{"formula": "NpCuPO", "sg": "P4/nmm, no. 129", "case": "+1.6% uniaxial strain parallel to [001]", "xc": "PBEsol+SOC", "D(E) averaged from about 0.2 eV below to about 0.2 eV above EF [states/eV per atom]": 1.267, "max. atomic spin moment ms [μ_B]": 2.794, "maximum on-site orbital magnetic moment (absolute value) [μ_B]": 2.339}
{"formula": "BeCd3SeTe3", "sg": "Cm", "xc": "DFT (r2SCAN)", "heat of formation [eV atom⁻¹]": -0.54}
{"formula": "ordered W0.5Mo0.5O3", "sg": "R3m, no. 160", "case": "-1% equibiaxial strain in (0001)", "xc": "DFT (LDA)", "computed energy gap [eV]": 2.01}
{"formula": "Nb3VSe8", "sg": "P-6m2, no. 187", "xc": "r2SCAN+D3(BJ)", "heat of formation [eV atom⁻¹]": -0.95}
{"formula": "BaZrTiO5", "sg": "C2/c, no. 15", "case": "in the BaZrGeO5 lattice", "xc": "DFT (r2SCAN)", "average nearest-neighbor distance [Å]": 1.958, "⟨dNN⟩ (Ti site, 4-fold coordination) [Å]": 1.821}
{"formula": "Pd2NiSi4", "sg": "C2/m, no. 12", "case": "+0.8% uniaxial strain parallel to [100]", "xc": "DFT (LDA)", "computed energy gap [eV]": 0.00}
{"formula": "Sr2Y2O2S3", "sg": "C2/m, no. 12", "xc": "DFT (r2SCAN)", "remark": "doubtful", "directionally averaged hole effective mass (harmonic mean) [m₀]": 0.790}
{"formula": "MnGeO2", "sg": "P4/nmm, no. 129", "xc": "hybrid DFT (HSE06)", "net magnetic moment μ [μ_B/atom]": 1.25}
{"formula": "In3P2As", "sg": "P-4m2, no. 115", "case": "P-4m2 ordering, 44% unlike pairs", "xc": "hybrid DFT (HSE06)", "heat of formation [eV atom⁻¹]": -0.34}
{"formula": "CeAu2Ga2", "sg": "I4/mmm, no. 139", "xc": "OFR2", "mean atomic volume [Å³/atom]": 19.9}
{"formula": "TiCo4Al5", "sg": "P4/mmm, no. 123", "xc": "LAK", "remark": "doubtful: it includes the strain energy of another functional's geometry", "heat of formation [eV atom⁻¹]": -0.42}
{"formula": "rock-salt InP", "sg": "Fm-3m", "case": "+1.6% uniaxial strain along [110]", "experiment": "unstrained InP (F-43m): band gap = 1.34 eV (298 K)", "xc": "HSE03", "computed energy gap [eV]": 0.00}